compound & system & theory & remark & result \\
\hline
additional C atom in a-Ti$_{47}$N$_{33}$O$_{20}$ & single cell, lowest-energy configuration, local environment Ti (2.04, 2.11, 2.12, 2.18, 2.21, 2.24 Å) & DFT (r2SCAN) & a most stable site has a host atom moved to another place, and a lower one may have been missed; a learned potential made the glass & vibrational frequency ν$_{min}$ of C (lowest of 3 modes, fixed host) 489 cm-1; rigid-host ν$_{vib}$(C) for the middle of the three modes 569 cm-1; highest of the three normal-mode frequencies of carbon in a rigid host 677 cm-1 \\
transition state for diffusion of C into the Ni-terminated δ-Ni2Si(100) surface & lattice parameters b < a < c, 1.9 C atoms per nm², between the most stable sites in the 0–2.15 Å and 2.15–4.3 Å depth ranges & rev-vdW-DF2 & the saddle leads to a state with a displaced host atom & smaller of the two carbon normal-mode frequencies transverse to the reaction path with the host immobilized 522 cm-1; ν$_⊥$(C) (higher of two modes perpendicular to the path, fixed host) 781 cm-1 \\